Calculated properties

HgAlSCl (space group P3m1)
functional: GGA-PBEsol
remark: doubtful: it relaxed to a cell whose proportions differ from the given one's by over 8%
heat of formation: -0.90 eV/atom

AlGa₅PNAs₄ (space group Cm)
functional: PET-OMat-S (machine-learned potential)
heat of formation: -0.28 eV/atom